First-principles data

ωB97M-V//ωB97X-D3(BJ) run on gaseous 4-CF3C6H4NH2, name: 4-(trifluoromethyl)aniline finished: vertical ionisation energy (VIE) = 8.36 eV, ionization energy (adiabatic) = 8.04 eV
B2GP-PLYP-D3(BJ)//ωB97X-D3(BJ) run on gaseous MoO2Cl(NMe2), name: chloro(dimethylamido)dioxomolybdenum (remark: not checked against measurements) finished: vertical ionisation energy (VIE) = 9.58 eV, ionization energy (adiabatic) = 9.07 eV, vertical electron affinity = 0.28 eV, adiabatic electron affinity = 1.36 eV, anion vertical electron detachment energy (VEDE) = 2.19 eV
ωB97M-V//ωB97X-D3(BJ) run on gaseous TeCl(OMe), name: chloro(methoxo)tellurium (remark: not checked against measurements) finished: vertical ionisation energy (VIE) = 8.58 eV, ionization energy (adiabatic) = 8.35 eV, vertical electron affinity = 0.42 eV, adiabatic electron affinity = 1.96 eV, anion vertical electron detachment energy (VEDE) = 3.38 eV
PBE0-D3(BJ)//ωB97X-D3(BJ) run on gaseous SiMe(OEt), name: ethoxo(methyl)silicon (remark: not checked against measurements) finished: vertical ionisation energy (VIE) = 8.13 eV, ionization energy (adiabatic) = 7.65 eV
ωB97M-V//ωB97X-D3(BJ) run on gaseous GaMe2(NC4H8), name: dimethyl(pyrrolidino)gallium finished: vertical ionisation energy (VIE) = 7.79 eV
CCSD(T)//ωB97X-D3(BJ) run on gaseous Se(SH)2, name: bis(sulfanyl)selenium (remark: not checked against measurements) finished: vertical ionisation energy (VIE) = 9.42 eV, ionization energy (adiabatic) = 8.62 eV, adiabatic electron affinity = 1.16 eV, anion vertical electron detachment energy (VEDE) = 2.34 eV
CCSD(T)//ωB97X-D3(BJ) run on gaseous Nb(O)Me3, name: trimethyloxoniobium (remark: not checked against measurements) finished: vertical ionisation energy (VIE) = 10.12 eV, ionization energy (adiabatic) = 9.28 eV, vertical electron affinity = -0.01 eV, adiabatic electron affinity = 0.67 eV, anion vertical electron detachment energy (VEDE) = 1.10 eV
r²SCAN-D4//ωB97X-D3(BJ) run on gaseous MoFCl4, name: tetrachlorofluoromolybdenum (remark: not checked against measurements) finished: vertical ionisation energy (VIE) = 9.11 eV, ionization energy (adiabatic) = 9.00 eV, vertical electron affinity = 3.31 eV, adiabatic electron affinity = 3.72 eV, anion vertical electron detachment energy (VEDE) = 3.84 eV
r²SCAN-D4//ωB97X-D3(BJ) run on gaseous MoO2, name: molybdenum dioxide (remark: not checked against measurements) finished: vertical ionisation energy (VIE) = 8.77 eV, vertical electron affinity = 1.67 eV, adiabatic electron affinity = 1.97 eV, anion vertical electron detachment energy (VEDE) = 2.23 eV
PBE0-D3(BJ)//ωB97X-D3(BJ) run on gaseous Sn(allyl)Me3, name: (allyl)trimethyltin (remark: not checked against measurements) finished: vertical ionisation energy (VIE) = 8.22 eV, ionization energy (adiabatic) = 7.45 eV
ωB97M-V//ωB97X-D3(BJ) run on gaseous CF3, name: trifluoromethyl radical (remark: not checked against measurements) finished: vertical ionisation energy (VIE) = 10.96 eV, vertical electron affinity = 0.56 eV, anion vertical electron detachment energy (VEDE) = 3.05 eV
PBE0-D3(BJ)//ωB97X-D3(BJ) run on gaseous AlCl3, name: aluminium trichloride finished: vertical ionisation energy (VIE) = 11.42 eV, ionization energy (adiabatic) = 11.20 eV
PBE0-D3(BJ)//ωB97X-D3(BJ) run on gaseous pyrrole finished: vertical ionisation energy (VIE) = 8.26 eV, ionization energy (adiabatic) = 8.04 eV
B2GP-PLYP-D3(BJ)//ωB97X-D3(BJ) run on gaseous ZrH3(SH), name: trihydrido(sulfanyl)zirconium (remark: not checked against measurements) finished: vertical ionisation energy (VIE) = 10.39 eV, adiabatic IP (cation undergoes rearrangement) = 8.05 eV, vertical electron affinity = 0.66 eV, adiabatic electron affinity = 1.10 eV, anion vertical electron detachment energy (VEDE) = 1.29 eV
B2GP-PLYP-D3(BJ)//ωB97X-D3(BJ) run on gaseous InMe(NH2), name: amido(methyl)indium (remark: not checked against measurements) finished: vertical ionisation energy (VIE) = 7.30 eV, ionization energy (adiabatic) = 6.20 eV, vertical electron affinity = 1.04 eV
ωB97M-V//ωB97X-D3(BJ) run on gaseous BOF2, name: difluorooxoboron (remark: not checked against measurements) finished: vertical ionisation energy (VIE) = 13.93 eV, ionization energy (adiabatic) = 13.13 eV, vertical electron affinity = 3.09 eV, adiabatic electron affinity = 3.67 eV, anion vertical electron detachment energy (VEDE) = 4.27 eV
r²SCAN-D4//ωB97X-D3(BJ) run on gaseous RuO(OH)2, name: dihydroxooxoruthenium (remark: not checked against measurements; a ground state's spin is unsure) finished: vertical ionisation energy (VIE) = 9.29 eV, ionization energy (adiabatic) = 9.01 eV, vertical electron affinity = 1.67 eV, adiabatic electron affinity = 1.89 eV
r²SCAN-D4//ωB97X-D3(BJ) run on gaseous Cu(O2CH), name: (formato)copper (remark: not checked against measurements; the double hybrid and the other functionals disagree) finished: vertical ionisation energy (VIE) = 8.90 eV, ionization energy (adiabatic) = 8.56 eV
r²SCAN-D4//ωB97X-D3(BJ) run on gaseous IrMe2, name: dimethyliridium (remark: not checked against measurements) finished: vertical ionisation energy (VIE) = 7.85 eV, ionization energy (adiabatic) = 7.80 eV, vertical electron affinity = 0.92 eV
ωB97M-V//ωB97X-D3(BJ) run on gaseous PdF4, name: palladium tetrafluoride (remark: not checked against measurements; the double hybrid and the other functionals disagree) finished: vertical ionisation energy (VIE) = 13.50 eV
ωB97M-V//ωB97X-D3(BJ) run on gaseous YI, name: yttrium monoiodide (remark: not checked against measurements) finished: vertical ionisation energy (VIE) = 6.46 eV, ionization energy (adiabatic) = 6.47 eV, adiabatic electron affinity = 0.77 eV
B2GP-PLYP-D3(BJ)//ωB97X-D3(BJ) run on gaseous GeMe3(OPh), name: trimethyl(phenoxy)germane (remark: not checked against measurements) finished: vertical ionisation energy (VIE) = 8.30 eV, ionization energy (adiabatic) = 7.63 eV
ωB97M-V//ωB97X-D3(BJ) run on gaseous Fe(O2CH), name: (formato)iron (remark: not checked against measurements; a ground state's spin is unsure) finished: vertical ionisation energy (VIE) = 7.51 eV, ionization energy (adiabatic) = 7.28 eV, vertical electron affinity = 1.03 eV, adiabatic electron affinity = 1.16 eV
CCSD(T)//ωB97X-D3(BJ) run on gaseous HfF3(OH), name: trifluoro(hydroxo)hafnium (remark: not checked against measurements) finished: vertical ionisation energy (VIE) = 13.05 eV, ionization energy (adiabatic) = 12.06 eV, adiabatic electron affinity = 0.07 eV, anion vertical electron detachment energy (VEDE) = 1.81 eV
r²SCAN-D4//ωB97X-D3(BJ) run on gaseous YCl, name: yttrium monochloride (remark: not checked against measurements) finished: vertical ionisation energy (VIE) = 6.15 eV, ionization energy (adiabatic) = 6.18 eV, vertical electron affinity = 0.93 eV, adiabatic electron affinity = 1.03 eV, anion vertical electron detachment energy (VEDE) = 1.15 eV
PBE0-D3(BJ)//ωB97X-D3(BJ) run on gaseous Al(nPr)Cl2, name: dichloro(propyl)aluminium finished: vertical ionisation energy (VIE) = 10.11 eV, ionization energy (adiabatic) = 9.17 eV
B2GP-PLYP-D3(BJ)//ωB97X-D3(BJ) run on gaseous Pd(CO)3, name: tricarbonylpalladium (remark: not checked against measurements) finished: vertical ionisation energy (VIE) = 9.38 eV, ionization energy (adiabatic) = 8.56 eV, vertical electron affinity = 0.66 eV, adiabatic electron affinity = 0.87 eV, anion vertical electron detachment energy (VEDE) = 0.93 eV
CCSD(T)//ωB97X-D3(BJ) run on gaseous Si(NH2)(OMe)2, name: amidodimethoxosilicon (remark: not checked against measurements) finished: vertical ionisation energy (VIE) = 7.54 eV, ionization energy (adiabatic) = 5.79 eV, vertical electron affinity = 0.44 eV, adiabatic electron affinity = 1.24 eV, anion vertical electron detachment energy (VEDE) = 2.14 eV
B2GP-PLYP-D3(BJ)//ωB97X-D3(BJ) run on gaseous SiH(OEt)2, name: diethoxohydridosilicon (remark: not checked against measurements) finished: vertical ionisation energy (VIE) = 7.47 eV, ionization energy (adiabatic) = 6.08 eV, vertical electron affinity = 0.31 eV, adiabatic electron affinity = 1.19 eV, anion vertical electron detachment energy (VEDE) = 1.95 eV
r²SCAN-D4//ωB97X-D3(BJ) run on gaseous SnCl3I, name: trichloroiodotin (remark: not checked against measurements) finished: vertical ionisation energy (VIE) = 10.15 eV, ionization energy (adiabatic) = 9.81 eV, adiabatic electron affinity = 2.77 eV
r²SCAN-D4//ωB97X-D3(BJ) run on gaseous WCl3(NH2), name: amidotrichlorotungsten (remark: not checked against measurements) finished: vertical ionisation energy (VIE) = 7.55 eV, ionization energy (adiabatic) = 7.17 eV, vertical electron affinity = 0.97 eV, adiabatic electron affinity = 1.78 eV, anion vertical electron detachment energy (VEDE) = 2.52 eV
CCSD(T)//ωB97X-D3(BJ) run on gaseous AuBr2, name: gold dibromide (remark: not checked against measurements) finished: vertical ionisation energy (VIE) = 9.95 eV, vertical electron affinity = 4.35 eV, adiabatic electron affinity = 4.43 eV, anion vertical electron detachment energy (VEDE) = 4.57 eV